With rev-vdW-DF2, we obtain for the band of the C-H stretch of CH3 bonded to Mo and Si (the 3rd highest in wavenumber of 3 such; one mode per cell) at the reacting site after the step SiHMe3 → SiMe3* + H* on bare Mo(110) (1.1 nm² cell) (remark: such values missed their lab check in r2SCAN+rVV10; the product may have lower forms) a harmonic frequency of 2513 cm-1.